Calculated properties

orthorhombic BiInCsSb (Cmme) by r2SCAN+rVV10 → shear elastic modulus 10 GPa, Young's modulus 26 GPa